Simulation summary

r2SCAN+rVV10 gives SrBi2Ta2O9 (Cmc2_1, #36) a layer electron affinity of 2.17 eV, a layer thickness between outermost nuclei of 12.51 Å, a layer spacing in the crystal of 15.00 Å and a shortest contact between layers of 2.87 Å.
r²SCAN predicts that the (101) surface of Sc3C4 (P4/mnc) (ending in ScC over ScC and C) has a work function of 3.15 eV.
r²SCAN gives a (010)-oriented double perovskite Sr2YIrO6 surface (P2_1/c, #14) (top layer O, then O and Sr) a work function of 4.60 eV.
r2SCAN with HSE06 band edges predicts that HoAsO4 (I41/amd) (remark: only lower bounds) has a p type limit above valence band of 1.14 eV and a n type limit below conduction band of 0.56 eV.
HSE gives a (100)-oriented ZnBeTe2 surface (Pmn2_1, #31) (top layer ZnBeTe2, then ZnBeTe2, from the bulk band edges) an ionization potential of 5.54 eV.
r2SCAN with HSE06 band edges gives interstitial Bi in tetragonal zircon BiVO4 (I41/amd) (remark: further charges may be stable) an emission width at 300 K (hole capture at charge +2) of 0.72 eV.
r²SCAN gives a self-trapped electron in Nb2O2(Se2O5)(SeO3)2 (Pc, #7) a trapping energy of 0.41 eV, a level below conduction band of 1.24 eV, a distortion energy of 0.83 eV and a hopping barrier of 0.24 eV.
PBE0 gives the Hf-H pair (Hf_La–H_i) in A-La2O3 (remark: a level of Hf_La–H_i(-1) may be missing) a transition level above valence band (0/-1) of 5.44 eV.
HSE gives a F substitutional on Se (FSe) in Cu2CdSiSeS3 (Cm, #8) (remark: further charges may be stable) a transition level above valence band (+1/-1) of 1.99 eV and a transition level below conduction band (+1/-1) of 0.10 eV.
r2SCAN+rVV10 gives the (010) surface of Rb2S5 (P212121) (ending in half a plane of Rb2S2 over S, S, S, RbS, RbS, S, S, S and Rb2S2, from the bulk band edges) an electron affinity of 2.60 eV.
HSE06 on a learned potential's paths gives Ti_i diffusion in TiGeO4 (I-4m2, #119) (ion charge: 4, path: the easiest) a migration barrier of 2.05 eV.
HSE predicts that Sb on Si's site next to interstitial F in diamond cubic Si (Fd-3m) has a transition level above valence band (+2/0) of 0.20 eV and a transition level below conduction band (+2/0) of 0.94 eV.
r²SCAN predicts that a (001)-oriented Li5NBr2 surface (Immm, #71) (top layer Br, then 2 Li) has a tensile surface stress averaged over directions of 0.3 N/m.
PBE0 gives the Ge-Zn pair (GeAl–ZnAl) in α-Al2O3 (R-3c, #167) a binding energy (positive if they attract) (Ge_Al(+1) + Zn_Al(+1) → Ge_Al–Zn_Al(+2)) of -0.36 eV, a binding energy (positive if they attract) (Ge_Al(+1) + Zn_Al(0) → Ge_Al–Zn_Al(+1)) of 0.10 eV, a binding energy (positive if they attract) (Ge_Al(+1) + Zn_Al(-1) → Ge_Al–Zn_Al(0)) of 0.68 eV and a binding energy (positive if they attract) (Ge_Al(-1) + Zn_Al(-1) → Ge_Al–Zn_Al(-2)) of -0.37 eV.
CCSD(T) embedded in RPA+ predicts that Be migration by the vacancy mechanism in GaAs (zinc-blende, on Ga's site, paired with a vacancy of Ga, charge -4) (remark: The guest and the vacancy have formal charges of one sign, so they may repel, and be kept together only by the definition; this method missed its lab check) has a migration barrier (in all three dimensions) of 2.04 eV.
r²SCAN gives the (001) surface of BaNb2O6 (Pmma) (ending in half a plane of O over O, from the bulk band edges) an ionization potential of 6.92 eV.
HSE gives the (1-10) surface of Lu3CuO6 (P-1) (ending in O over O and O, from the bulk band edges) an electron affinity of 5.14 eV.
r2SCAN+U gives a (01-11)-oriented Cu2GaCrO4 surface (P-3m1, #164) (top layer half a layer of Cr, then O) a surface energy of 1.39 J/m².
r²SCAN predicts that a (11-22)-oriented hP16-WB3 surface (P6_3/mmc, #194) (top layer 3 B, then 2 W) has a tensile surface stress averaged over directions of 2.0 N/m.
r2SCAN with HSE06 band edges predicts that a W interstitial (W_i) in orthorhombic Bi2WO6 (Pca2_1, #29) (remark: further charges may be stable) has a unpaired electrons (charge +6) of 0.00, a unpaired electrons (charge +4) of 0.00 and a unpaired electrons (charge +3) of 1.
r2SCAN with HSE06 band edges gives a Si-on-S antisite (SiS) in olivine-type Mg2SiS4 (8d site (0.17, 0.52, 0.25)) (remark: further charges may be stable) an emission width at 300 K (hole capture at charge 0) of 0.45 eV.
r2SCAN with HSE06 band edges gives interstitial H in CdZnS2 (P-4m2) (in the growth that favours it most) a formation energy with Fermi level at valence band top (charge +1) of 0.23 eV and a formation energy with Fermi level at valence band top (charge -1) of 4.31 eV.
r2SCAN with HSE06 band edges predicts that an Ag-on-Mg antisite (AgMg) in AgMg2GaS4 (I-42m, #121) (optimal growth conditions for forming the defect) has a formation energy with Fermi level in mid gap of 0.21 eV.
HSE gives the Li-Si pair (LiAl–SiAl) in AlN (remark: another spin is within 0.1 eV) a net spin moment (charge +1) of 0 μB.